(110) surface of molybdenum with a 2×1 superstructure of oxygen in threefold hollows at half-monolayer coverage, F atom (bonded to 3 Mo of the surface; one of 2 alike) of reacted MoF6 (split into F4Mo (on Mo and O) and 2 × F (on Mo)), adsorbed at a surface density of 0.89 × 10¹⁴ per cm² / RPBE ΔSCF on r2SCAN+rVV10 geometries (remark: its lab check passed, but had no case like this; other products may be lower) / binding energy E_b of the fluorine 1s level with respect to the Fermi energy after calibration to one experimental line 684.51 eV
a-In–Ga–Zn–O with cation ratio In:Ga:Zn = 1:3:6, O atom (bonded to 4 Zn; 3.08 Å from the defect) at interstitial H (charge -1; as a hydroxyl; nearest metals Zn at 2.4 Å, Zn at 2.7 Å, In at 2.7 Å, In at 2.7 Å and In at 2.8 Å) / r2SCAN meta-GGA (remark: such values missed their lab check; a learned potential made the glass; metals trap two of the electrons, and in HSE06 such forms are almost never as stable as charge +1; includes a lasting rearrangement of the glass) / electric quadrupole coupling constant C_Q of the O-17 nucleus -1.49 MHz / quadrupolar asymmetry parameter η_Q 0.18
SiH3 on Ru(0001) with 5.9 preadsorbed O atoms per nm², 1.02 nm² of surface per periodic cell / rev-vdW-DF2 / shortest Si-Ru distance (adsorbate Si, surface Ru) 2.34 Å / shortest H-Ru distance (adsorbate H, surface Ru) 1.73 Å / longest intra-adsorbate Si-H bond length 1.75 Å
gaseous WF2(OH), name: difluoro(hydroxo)tungsten / binary-encounter-Bethe (BEB) theory on Hartree-Fock orbitals with an ωB97M-V threshold (remark: not checked against measurements; Hartree-Fock's electronic state may differ from DFT's; a ground state's spin is unsure) / maximum total ionisation cross section by electron impact 8.23 Å² / incident electron energy at maximum ionization cross section 98 eV
amorphous HfO2 film surface with an areal OH density of 6.7/nm², reaction HfCl4 → HfCl3* + Cl* at a full inhibitor layer of butylphosphonic acid (bound by BuPO3H2 + OH* → PC4H10O3* + H2O; 3.3 per nm²), cell footprint 1.19 nm² / rev-vdW-DF2//r2SCAN+rVV10 (remark: not checked against measurements; one patch of a glass that a learned potential made) / reaction energy from the separated reactants to the adsorbed products -0.98 eV
HNMe2 adsorbed on bare α-quartz SiO2(0001), closed by siloxane bridges, coverage 0.70 per nm², intact / r2SCAN+rVV10 / adsorbate charge state from Bader charge analysis (net charge, electron gain negative) 0.00 e / adsorbate-induced shift of the vacuum level 0.14 eV
free-standing wurtzite (P6_3mc) GaN(11-20) slab with 7 cation layers, without adsorbed species / r2SCAN+rVV10 (remark: not checked against measurements) / in-plane surface stress τ in the direction of the 5.19 Å cell vector (positive in tension) -0.81 N/m / surface stress component perpendicular to the 5.19 Å axis (positive in tension) -0.71 N/m / magnitude of the surface shear stress along the 5.19 Å cell edge 0.00 N/m
Si–O bond cleavage in SiF3-OSiF3 (a cluster model of SiO2) by F⁻ in aqueous solution, explicit solvation by 3 further H2O, 1 mol dm⁻³ etchant, by an associative mechanism / r2SCAN-D4/SMD//B3LYP-D4 (remark: this method missed its lab check) / Gibbs free energy of activation ΔG‡ at 25 °C for the greatest climb from the reactants or any previously reached minimum 34.1 kJ/mol / log10 of the pseudo-first-order Eyring rate constant per bond in s⁻¹ at 25 °C and 1 mol/L etchant 6.8
isolated neutral Rb–W diatomic system, lowest state identified, spin-unrestricted SCF / scalar-relativistic r2SCAN / excess of α over β electrons at an interatomic distance of 1.4 Å 3 / excess of α over β electrons at an interatomic distance of 1.5 Å 3 / excess of α over β electrons at an interatomic distance of 1.6 Å 3 / excess of α over β electrons at an interatomic distance of 1.8 Å 5 / excess of α over β electrons at an interatomic distance of 2 Å 5 / excess of α over β electrons at an interatomic distance of 2.2 Å 5
fluorinated anatase TiO2(101), with 5.2 terminal F and 5.2 bridging F per nm², etch step *TiF2 + *O + HF(g) + HF(g) → *TiF2-F + *O-H + HF(g) (HF splitting its H-F bond over TiF2 and O, with a second HF as the proton's relay), computational cell spanning 1.16 nm² in the surface plane / r2SCAN+rVV10 (remark: charges from the smooth valence density) / atoms-in-molecules charge on the reacting oxygen atom in the transition structure -1.27 e / atoms-in-molecules charge on the reacting titanium atom in the transition structure 2.42 e
CH3O_ads → CH3_ads + O_ads on silicon-terminated TaSi2(10-12) / harmonic transition-state theory on RPBE//rev-vdW-DF2 (remark: a structure isn't fully relaxed; the surface itself rearranges) / lg(k_fwd/s⁻¹) at 200 °C 0.0 / lg(k_fwd/s⁻¹) at 300 °C 2.4 / lg(k_fwd/s⁻¹) at 400 °C 4.1
a-In–Ga–Zn–O with cation ratio In:Ga:Zn = 1:2:1, O atom (bonded to 2 Ga and 1 Zn; 3.17 Å from the defect) at interstitial H (charge -1; as H on metal; nearest metals Zn at 1.6 Å, Ga at 1.8 Å, In at 3.1 Å, Ga at 3.2 Å and Ga at 3.2 Å) / LAK on r2SCAN geometries (remark: such values missed their lab check; a learned potential made the glass; usually not the lowest form at this charge) / electric quadrupole coupling constant C_Q of the O-17 nucleus 3.64 MHz
AlN (P63mc, #186), ordered alloy with Y substituting for 1 of 8 Al atoms, WZ structure, P3m1 Al7YN8 cell, charge state q = 0, (10-10)[-12-10] shear loading, other σ_ij = 0 / r2SCAN meta-GGA / bond distance r_Al–N (bond with the largest elongation, shear strain 0%) 1.961 Å / bond distance r_Al–N (bond with the largest elongation, shear strain 1.4%) 1.965 Å / bond distance r_Al–N (bond with the largest elongation, shear strain 3.5%) 1.971 Å / bond distance r_Al–N (bond with the largest elongation, shear strain 7%) 1.983 Å / bond distance r_Al–N (bond with the largest elongation, shear strain 10.5%) 1.999 Å / bond distance r_Al–N (bond with the largest elongation, shear strain 14%) 2.019 Å
a-Si3N4 slab terminated by NH2 (4.3 nm⁻²) and NH (4.3 nm⁻²), reaction [CH3O3S]* + MoO2Cl2 → Cl* + [CH3O3S]MoO2Cl at a full inhibitor layer of methanesulfonic acid (bound by MeSO3H + NH2* → CH3SO3* + NH3; 3.4 per nm²), less one molecule per cell,, in-plane cell area 1.16 nm², pressure of the gas 10 Pa / transition-state theory on r2SCAN+rVV10 (remark: not checked against measurements; its edge-sharing tetrahedra may be unusually reactive; one patch of a glass that a learned potential made; the slab has a lower form; with estimated vibrations) / log10 of the net rate per site in s⁻¹ at 250 °C, ignoring competing reactions -14.3 / log10 of the net rate per site in s⁻¹ at 400 °C, ignoring competing reactions -11.3 / log10 of the net rate per site in s⁻¹ at 550 °C, ignoring competing reactions -9.4
ZrSi (Cmcm), antisite disorder, long-range order parameter 0.75, where 1 is ordered and 0 random / LDA on PBEsol geometries (remark: the lattice partly rebuilt itself on relaxing; a cell changed shape, which a film might not allow) / density of states at the Fermi level 0.52 states/(eV atom) / ΔE per atom with respect to the ideal crystal 0.354 eV per atom
H2O2 adsorbed on TiN(111) with O occupying all sites of the next N layer, intact molecule, surface coverage 1.08 nm^-2 / RPBE (remark: not checked against measurements; an idealized termination; at best metastable, as a reacted form is lower in r2SCAN+rVV10) / binding energy to the surface (negative if bound) -0.04 eV
wurtzite ZnO alloyed with Be at 25% of the cation sites, (0001) film, biaxial strain ε = +3%, one quasi-random cation arrangement in a Zn36Be12O48 cell / r2SCAN+rVV10 / ρ 5.276 g/cm3 / ω_eff,⊥ of the polar phonons (⊥ c) 412 cm-1 / effective polar phonon frequency for E ∥ c 394 cm-1
the gas-phase ion-pair formation e⁻ + WO3 → WO2⁺ + O⁻ + e⁻ / CCSD(T)//ωB97X-D3(BJ) (remark: not checked against measurements) / 0 K thermochemical limit for the reaction 13.41 eV
a C vacancy near the interface of SiO2 on the polar faces of 4H-SiC, 5.8 Å into the 4H-SiC from interface 2, the C face, (000-1), of 4H-SiC against SiO2, at a site bonded to 4 Si / HSE06 hybrid DFT (remark: one site in one model; this method missed its lab check) / Fermi contact coupling of 29Si at the atom carrying the most spin, charge state +1 -213.8 MHz
isolated neutral Li–Ba diatomic system, classical trajectories on the repulsive branch of the lowest potential curve found, Ba impinging on stationary Li, laboratory impact energy / scalar-relativistic r2SCAN (remark: not checked against measurements) / cross-section for nuclear stopping at an energy of 2079 eV 480 eV Å² / cross-section for nuclear stopping at an energy of 6236 eV 728 eV Å² / cross-section for nuclear stopping at an energy of 20788 eV 1010 eV Å² / cross-section for nuclear stopping at an energy of 62363 eV 1200 eV Å²
a (001) superlattice of rutile TiO2 and HfO2, 7 and 1 cation planes in turn, stress-free, space group Pmna / DD-PBE0 on r2SCAN+rVV10 geometries (remark: not checked against measurements) / calculated E_g 3.24 eV
gas-phase reaction CH2CCHCCH → CH2CCCCH + H / a collision-limit estimate on r2SCAN-D4//PBE0-D3(BJ) with Lindemann falloff (remark: not checked against measurements) / log10 of the upper limit to the rate constant in s⁻¹ at 300 °C in 100 Pa of N2 -11.7
pristine CoSi2(111) terminated by a complete Si–Co–Si triple layer, surface Si atom (bonded to 3 Co and 3 Si, and to Cl of the adsorbate; level with the adsorbate-free surface's top heavy atom) beside reacted Si2Cl6 (split into Cl5Si2 (on Co) and Cl (on Co and Si)), adsorbed at a surface density of 0.91 × 10¹⁴ per cm² / r2SCAN+rVV10 (remark: other products may be lower) / shortest Si–Co bond length 2.21 Å / length of the longest silicon–cobalt bond 2.33 Å / shortest Si–Si bond length 2.58 Å / largest bonded Si–Si distance 2.61 Å / substrate–adsorbate bond distance d(Si–Cl) 2.17 Å
a random zinc-blende GaAs0.75P0.25 alloy / r2SCAN meta-GGA / mean q_Bader(Ga) 0.81 e / mean q_Bader(P) -0.91 e / mean q_Bader(As) -0.78 e
the aqueous cleavage of the Hf-O bond of Hf(OH)3-OHf(OH)3 (a cluster model of HfO2) by HF2⁻, 1 further explicit water, etchant at 1 mol/L, a path on which the metal first binds the new group / r2SCAN-D4/SMD//B3LYP-D4 (remark: this method missed its lab check; includes the metal's uptake of water; the metal may hold too few waters; with so few waters the separated reactants lie too high, so the etchant seems too reactive; forms with a further bridge, which can be much lower, were left out) / free energy of the Hf–O bond-breaking transition state TS4 relative to the isolated reactants at 25 °C -82.0 kJ/mol / Gibbs free energy of the product complex relative to the separated reactants at 25 °C -92.7 kJ/mol
amorphous Al2O3 surface with F at an areal density of 7.2 atoms/nm², C atom (bonded to 2 O and C) of intact adsorbed acetic acid, adsorbed at a surface density of 0.90 × 10¹⁴ per cm² / r2SCAN on r2SCAN+rVV10 geometries (remark: one small patch, and a learned potential made the glass; the surface is metastable, as it has a lower form) / net Bader charge of the carbon atom in the ground state 1.60 e
zinc blende SiGe, Ta at an interstitial site (Ta(i)), ordered alloy, lowest-energy configuration along the migration path / r2SCAN meta-GGA (remark: not checked against measurements) / algebraically smallest eigenvalue of P_ij, the elastic dipole tensor, in the 0 charge state (positive if the crystal expands) 4.5 eV / median of the three elastic dipole tensor eigenvalues for the defect with charge 0 (positive when the crystal tends to expand) 4.5 eV / maximum eigenvalue of the elastic dipole tensor P_ij for q = 0 (positive = expansive) 6.3 eV
organosilicate glass (SiCOH) with one methyl group to each Si (modelled as Si22C22O33H66), one N2 molecule, at one cell's bottleneck, centred 1.81 Å from the nearest atom of the undisturbed glass, closest contact N to H 2.46 Å / rev-vdW-DF2 on r2SCAN+rVV10 geometries (remark: not checked against measurements; the glass is a bond-switching model; one of the path's saddles is unconfirmed, so the barrier may be too low) / E_a for permeation (highest transition state on the easiest route through the glass vs. the free gas) 0.26 eV / diffusion energy barrier ΔE_diff (top of the easiest pathway through the glass, with the lowest-energy site as zero) 0.45 eV
gaseous Ge(NMe2)(OH)3 / PBE0-D3(BJ) / electric dipole moment 0.94 D / HOMO level -6.65 eV / calculated HOMO-LUMO energy gap 6.06 eV / ZPE correction to the electronic energy 326.1 kJ/mol / standard molar entropy S°_m(298 K) 426 J/(mol K) / strongest IR band position (harmonic) 710 cm-1
vacancy-compensated Sr-doped Hf0.5Zr0.5O2 (monoclinic, P21/c) with 6.25% Sr on cation sites and 3.12% vacancies on O sites, film constrained in plane to the (001) net of the polar phase, biaxially strained by 0%, own lowest-energy orientation, alloy modeled by one Hf15Zr15Sr2O62 SQS / DFT (PBEsol) (remark: not checked against measurements) / shortest pseudocubic lattice parameter 5.040 Å / intermediate-length cell edge in the pseudocubic setting 5.266 Å / longest edge of the pseudocubic cell 5.297 Å
gaseous WCl4(NH2), name: amidotetrachlorotungsten / PBE0-D3(BJ)//ωB97X-D3(BJ) (remark: not checked against measurements) / IP_vert 8.47 eV / adiabatic ionization energy 8.28 eV / vertical first electron affinity 2.65 eV / EA_ad 2.86 eV / vertical photodetachment energy of the anion 3.12 eV
a-In–Ga–Zn–O with cation ratio In:Ga:Zn = 2:1:1, O atom (bonded to 2 In and 1 Zn at 2.00 to 2.12 Å), defect-free quenched configuration #5 / LAK on r2SCAN geometries (remark: such values missed their lab check; a learned potential made the glass) / electric quadrupole coupling constant C_Q of the O-17 nucleus 5.71 MHz